Calculated properties

Formula, Case, Functional, Remark, Result
H in an interstitial site at the coincidence boundary between TiSi2(001) (C54 phase) and TiN(111) (N-terminated), "most stable interstitial site, one solute atom per 1.38 nm², matched at 7:19 surface cells, rotated by 4.2°, TiN strained by -3.1% and -3.6%, with a the shortest axis and c the longest", DFT-r2SCAN, "not checked against measurements; an idealized interface, with no sites tried inside the TiN", interstitial segregation energy with respect to bulk TiSi2 (negative if segregation is exothermic) -0.42 eV
gaseous Mo(OMe), name: methoxomolybdenum, binary-encounter-Bethe (BEB) theory on G0W0 levels//ωB97X-D3(BJ), not checked against measurements, electron-impact total ionization cross section (TICS) at 50 eV 11.6 Å²; electron-impact total ionization cross section (TICS) at 70 eV 12.0 Å²; electron-impact total ionization cross section (TICS) at 100 eV 11.6 Å²; electron-impact total ionization cross section (TICS) at 200 eV 9.23 Å²; electron-impact total ionization cross section (TICS) at 500 eV 5.45 Å²; electron-impact total ionization cross section (TICS) at 1000 eV 3.31 Å²
Ge (germanium), "Sr on a lattice site (SrGe), charge state -2, off-site Sr (interstitial–vacancy-like), free-carrier scattering neglected, defect concentration 1×10²⁰ cm⁻³", r²SCAN + T-matrix and Boltzmann transport, "this method missed its lab check on dopants that give free carriers; rough, as an atom is too loosely held to be harmonic", average phonon-defect scattering rate at 0.5 THz due to the mass difference only 0.00047 ns⁻¹; average phonon-defect scattering rate at 1 THz due to the mass difference only 0.0088 ns⁻¹; average phonon-defect scattering rate at 1.5 THz due to the mass difference only 0.067 ns⁻¹; average phonon-defect scattering rate at 2 THz due to the mass difference only 0.61 ns⁻¹; average phonon-defect scattering rate at 3 THz due to the mass difference only 1.2 ns⁻¹; average phonon-defect scattering rate at 4 THz due to the mass difference only 0.48 ns⁻¹
amorphous HfO2 with 6.7 OH per nm², "Cl atom (in AlCl2; bonded to Al) of the adsorbed product of the step O-H* + AlCl3 → O-AlCl2* + HCl, coverage 0.84 per nm²", HSE06 ΔSCF on r²SCAN+rVV10 geometries, "not checked against measurements; one small patch, and a learned potential made the glass; the product may have lower forms", Cl 2p3/2 binding energy shift relative to Cl bonded to Al in gas-phase AlCl3 -2.92 eV